| Formula | System | Functional | Remark | Separation between the Ge under attack and the departing S [angstrom] | Separation between the Ge under attack and the incoming molecule's attacking H [angstrom] | Distance between the molecule's attacking and transferred hydrogen atoms [angstrom] | Distance of the transferred hydrogen atom from the leaving sulfur atom [angstrom] |
|---|---|---|---|---|---|---|---|
| GeS₂ (amorphous) | reaction Ge-S + H2 → Ge-H + H-S of one molecule with one Ge-S bond, reactant geometry with the molecule by one typical bond, r(Ge–S) = 2.22 Å, θ(Ge–S–Ge) = 106°, CN(attacked Ge) = 4 S, CN(leaving S) = 2 Ge | r²SCAN+rVV10 | a learned potential made the glass | 2.22 | 3.78 | 0.75 | 3.50 |